DFT results

When 1T-silicon ditelluride is calculated with r²SCAN+D3(BJ), the N(E) within ~0.4 eV of E$_F$ is 0.384 states/eV per atom.

We ran r²SCAN on a neutral oxygen vacancy (site 2 of 2) in Mg$_2$PtGaO$_6$ [R3, #146] (40 atoms per supercell) and found that its N(E) within ~0.4 eV of E$_F$ is 0.370 states/eV per atom.

We ran GGA-PBEsol on a lithium atom occupying a magnesium lattice site (next to 12 Mg) in Mg$_3$Sc$_2$Ru [P4/mmm, #123] (substituted fraction x = 1/27) and found that its N(E) within ~0.4 eV of E$_F$ is 0.471 states/eV per atom.

We ran GGA-PBEsol on Cu$_{12}$Al$_3$Sn [P$\bar{6}$m2, #187] and found that its N(E) within ~0.4 eV of E$_F$ is 0.288 states/eV per atom.

We ran TASK on a tin atom occupying an iron lattice site in Co$_2$FeSi [Fm$\bar{3}$m, #225] (dopant: Sn, 12.5%) and found that its N(E) within ~0.4 eV of E$_F$ is 0.201 states/eV per atom, its spin polarization near the Fermi level is 33.45 %, its total spin magnetic moment of the cell is 44 μ_B and its maximum site-projected spin moment is 3.197 μ_B.

When a neutral gallium vacancy in AgGa$_2$Al$_5$ [C2/m, #12] (32 atoms per supercell) is calculated with optB86b-vdW, the N(E) within ~0.4 eV of E$_F$ is 0.368 states/eV per atom.

When Hf$_6$Zr$_2$Mn [P$\bar{6}$2m, #189] is calculated with GGA-PBEsol, the N(E) within ~0.4 eV of E$_F$ is 1.137 states/eV per atom.

When a platinum atom occupying a nickel lattice site in RuNiCu$_8$Al$_2$ [P3m1, #156] (substituted fraction x = 1/4) is calculated with r²SCAN, the N(E) within ~0.4 eV of E$_F$ is 0.505 states/eV per atom.

We ran GGA-PBEsol on Mn2PdN [C2/m] and found that its N(E) within ~0.4 eV of E$_F$ is 0.695 states/eV per atom and its maximum site-projected spin moment is 2.533 μ_B.

We ran rev-vdW-DF2 on Ba$_8$Pd$_3$P [R$\bar{3}$m, #166] and found that its N(E) within ~0.4 eV of E$_F$ is 0.741 states/eV per atom.

When ScMoB$_2$ [Amm2, #38] is calculated with GGA-PBEsol, the N(E) within ~0.4 eV of E$_F$ is 0.389 states/eV per atom.

We ran vdW-DF3-opt1 on SnSi2Ge3C2 [Pmm2] and found that its N(E) within ~0.4 eV of E$_F$ is 0.285 states/eV per atom.

When Rh$_6$PtGa [C2/m, #12] is calculated with optB88-vdW, the N(E) within ~0.4 eV of E$_F$ is 1.241 states/eV per atom.

We ran rev-vdW-DF2 on a niobium atom occupying a hafnium lattice site (5-fold site) in Hf$_3$S$_4$Te$_2$ [C2/m, #12] (substituted fraction x = 1/9) and found that its N(E) within ~0.4 eV of E$_F$ is 0.282 states/eV per atom.

We ran GGA-PBEsol on a neutral zinc vacancy (site 1 of 3) in ZrPt$_6$Zn$_5$ [C2/m, #12] (36 atoms per supercell) (remark: doubtful) and found that its N(E) within ~0.4 eV of E$_F$ is 0.259 states/eV per atom.

When Sc3Pt3CuGe2 [P31m] is calculated with vdW-DF3-opt1, the N(E) within ~0.4 eV of E$_F$ is 0.536 states/eV per atom.

We ran r²SCAN+D3(BJ) on a neutral F interstitial in AsS [C2/m] (36-atom cell) (remark: doubtful: it relaxed to a cell whose proportions differ from the given one's by over 8%) and found that its N(E) within ~0.4 eV of E$_F$ is 0.104 states/eV per atom.

We ran r²SCAN on CaY$_2$Te$_3$ [P$\bar{3}$m1, #164] and found that its N(E) within ~0.4 eV of E$_F$ is 0.388 states/eV per atom.

When a lead atom occupying a niobium lattice site (site 2 of 2) in monoclinic Nb$_6$C$_5$ (substituted fraction x = 1/18) is calculated with HSE, the N(E) within ~0.4 eV of E$_F$ is 0.287 states/eV per atom.

When Ta4MoS3Se7 [Cm] is calculated with rVV10, the N(E) within ~0.4 eV of E$_F$ is 0.571 states/eV per atom.

We ran r²SCAN on C substituting for N (site 1 of 2) in Zr4AlN3 [P63/mmc] (1 in 18) and found that its N(E) within ~0.4 eV of E$_F$ is 0.237 states/eV per atom.

When a tellurium atom occupying a selenium lattice site (site 1 of 2) in Sc$_5$SbSe$_4$ [C2/m, #12] (substituted fraction x = 1/12) is calculated with HSE, the N(E) within ~0.4 eV of E$_F$ is 0.436 states/eV per atom.

When a platinum atom occupying a copper lattice site in AgCu$_2$O$_4$ [C2/c, #15] (substituted fraction x = 1/8) is calculated with HSE, the N(E) within ~0.4 eV of E$_F$ is 0.187 states/eV per atom.

We ran optPBE-vdW on a neutral aluminum vacancy (7-fold site) in SrCu$_2$Al$_3$ [Cmcm, #63] (24 atoms per supercell) and found that its N(E) within ~0.4 eV of E$_F$ is 0.329 states/eV per atom.

We ran GGA-PBEsol on an antimony atom occupying a nickel lattice site (site 1 of 2) in CaNi$_4$O$_8$ [R$\bar{3}$m, #166] (dopant: Sb, 25%) and found that its N(E) within ~0.4 eV of E$_F$ is 0.210 states/eV per atom, its spin polarization near the Fermi level is 43.63 %, its total spin magnetic moment of the cell is 3 μ_B and its maximum site-projected spin moment is 0.712 μ_B.

We ran HISS on Ru substituting for Ir in SrIr2Ge2 [I4/mmm] (1 in 10) and found that its N(E) within ~0.4 eV of E$_F$ is 0.202 states/eV per atom.

When a bismuth atom occupying a tantalum lattice site (site 1 of 4) in Ta$_5$Nb$_2$MoC$_8$ [C2/m, #12] (substituted fraction x = 1/10) is calculated with HISS, the N(E) within ~0.4 eV of E$_F$ is 0.267 states/eV per atom.

When a neutral tantalum-on-molybdenum antisite defect (next to 5 Ge and 4 Si) in TaMo$_3$Si$_2$Ge$_6$ [Pm, #6] (24 atoms per supercell) is calculated with GGA-PBEsol, the N(E) within ~0.4 eV of E$_F$ is 0.290 states/eV per atom.

We ran GGA-PBEsol on a neutral calcium vacancy in Ca$_2$RuRh$_3$Si$_4$ [P$\bar{4}$m2, #115] (30 atoms per supercell) and found that its N(E) within ~0.4 eV of E$_F$ is 0.414 states/eV per atom.

When a gallium atom occupying a zinc lattice site in AgZn$_4$In [F$\bar{4}$3m, #216] (substituted fraction x = 1/16) is calculated with HSEsol (remark: doubtful), the N(E) within ~0.4 eV of E$_F$ is 0.260 states/eV per atom.

When ordered Mg$_{0.75}$Zn$_{0.25}$Cu$_2$ [Cm, #8] is calculated with r²SCAN+D3(BJ), the N(E) within ~0.4 eV of E$_F$ is 0.358 states/eV per atom.

We ran r²SCAN+rVV10 on a molybdenum atom occupying a zirconium lattice site (next to 12 Cr, 3 Ta and 1 Zr) in Zr$_3$TaCr$_8$ [Cm, #8] (substituted fraction x = 1/9) and found that its N(E) within ~0.4 eV of E$_F$ is 0.693 states/eV per atom.